DFT results

When the Va_N× defect in tetragonal ScMgNO (space group P4/mmm, #123) (relative to the pure elements, supercell of 32 atoms) is calculated with mBEEF, the formation enthalpy is 4.65 eV.
When tetragonal AlGa2In2Sb5 (1 0 0) (space group I-4m2, #119) (film 6.7 angstroms in thickness) is calculated with HSE06, the E_vac − E_CBM is 4.46 eV.
We ran TASK on In substituting for Pt in Ba4PtO6 (space group R-3c) (1 in 4) (remark: doubtful) and found that its M_tot per cell is 0.930 μ_B.
When Ti3Nb3Ge2Si (space group P-62m) is calculated with r2SCAN+SOC, the formation energy from the elements is -0.67 eV atom⁻¹.
We ran r2SCAN+rVV10 on a nanosheet of 2H-WS2 (space group P63/mmc, #194) (4-layer) and found that its directional harmonic mean hole mass ⟨1/mh*⟩⁻¹ is 0.671 m_e.
When tetragonal AgNbHf (1 0 0) (space group P4/nmm, #129) (film 8.5 angstroms in thickness) is calculated with HSE06 (remark: doubtful: it includes the strain energy of another functional's geometry), the surface energy is 1.95 J/m2.
When β-Cr2N (space group P-31m) is calculated with PBEsol, the density of electronic states g(E) within roughly 0.4 eV on either side of the Fermi level is 1.044 states/eV per atom.
In experiments on YN (Fm-3m), the band gap is 1.5 eV. When B1 YN is calculated with TASK, the calculated max. energy gap near EF is 1.127 eV and the calculated energy gap between occupied and unoccupied states is 1.127 eV.
When the (11-20) surface of Mg2Cd3S4Se (space group R3m) (6.2 Å film) is calculated with PBEsol, the surface energy is 0.51 J/m2.
When trigonal CuMgNaF6 (space group P312, #149) is calculated with HSE06, the formation energy from the elements is -2.58 eV atom⁻¹.
We ran SCAN on a neutral Pb vacancy (site 2 of 2) in MgPb4S5 (space group Immm) (30-atom cell, from the pure elements) (remark: doubtful: it includes the strain energy of another functional's geometry) and found that its formation enthalpy is 2.14 eV.
When cubic Ti6CSb2 (space group Fm-3m, #225) is calculated with PET-OMat-S (machine-learned potential), the formation energy from the elements is -0.50 eV atom⁻¹.
When the Va_P× defect (next to 2 Ga and 2 In) in tetragonal GaIn4P3Sb2 (space group I-4m2, #119) (relative to the pure elements, supercell of 30 atoms) is calculated with PBEsol, the formation enthalpy is 2.39 eV.
We ran r²SCAN on the (010) surface of Pd4Ni2Ge2Si (space group Amm2) (21.7 Å film) and found that its surface energy is 1.66 J/m2.
We ran LDA on orthorhombic Zn4RhIrCa2 (space group Amm2, #38) and found that its formation energy from the elements is -0.35 eV atom⁻¹.
We ran PBEsol on Lu8O8H3F5 (space group R3m) and found that its formation energy from the elements is -3.25 eV atom⁻¹.
We ran HSEsol on rhombohedral Mo3Nb2 (10-11) (space group R-3m, #166) (film 11.2 angstroms in thickness) and found that its density of electronic states g(E) within roughly 0.2 eV on either side of the Fermi level is 0.580 states/eV per atom.
When Cr substituting for In in wurtzite InN (space group P63mc) (1 in 24) is calculated with PBEsol (remark: doubtful: the moment doesn't fit the electron count, so bands are partly filled on this k-mesh), the M_tot per cell is 2 μ_B and the highest spin magnetic moment among all atomic sites is 1.608 μ_B.
We ran HSE06 on orthorhombic CoLaO3 (1 0 0) (space group Pnma, #62) (film 5.3 angstroms in thickness) and found that its ionization potential is 6.22 eV.
We ran PBEsol on tetragonal AgKSe (1 0 0) (space group P4/nmm, #129) (film 17.8 angstroms in thickness) and found that its calculated band-gap energy is 0.42 eV.
We ran r2SCAN+D3(BJ) on monoclinic TaZrHfTe2Se4 (space group Cm, #8) and found that its volumetric mass density is 7.162 g/cm^3, its mean NN distance is 2.670 Å, its a-axis lattice constant is 14.48 Å, its lattice constant b is 3.728 Å, its c lattice constant is 9.298 Å and its lattice angle β of the conventional cell is 109.3 °.
We ran PBEsol on the (0001) surface of Mg2In7 (space group P-31m) (21.9 Å film) (remark: doubtful: the k-mesh, or the interpolation on it, may be too coarse) and found that its density of electronic states g(E) within roughly 0.2 eV on either side of the Fermi level is 0.378 states/eV per atom.
We ran r²SCAN on orthorhombic Ir12Fe2CrTa (space group Pmm2, #25) (remark: not the ground state) and found that its density of electronic states g(E) within roughly 0.4 eV on either side of the Fermi level is 0.734 states/eV per atom, its spin polarisation of the electronic states near the Fermi level is 27.94 %, its highest spin magnetic moment among all atomic sites is 3.314 μ_B and its CrFeIr6–TaFeIr6 mixing energy (Pmma endmembers as reference) is 7.454 meV atom⁻¹.
We ran PBEsol on the Va_Cl× defect in trigonal IrMgRbCl6 (space group P312, #149) (supercell of 27 atoms) and found that its M_tot per cell is 1 μ_B and its highest spin magnetic moment among all atomic sites is 0.556 μ_B.
When the (110) surface of Mg4In3 (space group Immm) (7.8 Å film) is calculated with PBEsol (remark: doubtful), the density of electronic states g(E) within roughly 0.2 eV on either side of the Fermi level is 0.402 states/eV per atom.
When the (11-20) surface of Ga2Al3P5 (space group R3m) (7.7 Å film) is calculated with HSE06, the ionization potential is 6.09 eV.
When the Cd_Sc defect (site 2 of 4) in rhombohedral Sc4Sr3O9 (space group R3, #146) (1 of 8 replaced) is calculated with PET-OMat-S (machine-learned potential), the substitution energy is 7.30 eV.
When cubic MoNb (3 1 1) (space group Fd-3m, #227) (film 7.7 angstroms in thickness) is calculated with r2SCAN+rVV10, the surface energy is 3.41 J/m2.
We ran r²SCAN on orthorhombic SnCuZr (0 1 0) (space group Pnma, #62) (film 8.6 angstroms in thickness) and found that its work function φ is 4.20 eV.
We ran PBEsol on BaSr3V2O8 (space group Amm2) and found that its calculated band-gap energy is 0.00 eV.
We ran PBEsol+DMFT on rhombohedral PdMnS2 (11-20) (space group R-3m, #166) (film 9.3 angstroms in thickness) and found that its calculated band-gap energy is 0.00 eV.
When the Ti_Sc defect in cubic Al2ScLa (space group Fm-3m, #225) (1 of 8 replaced) is calculated with r²SCAN, the density of electronic states g(E) within roughly 0.4 eV on either side of the Fermi level is 0.559 states/eV per atom.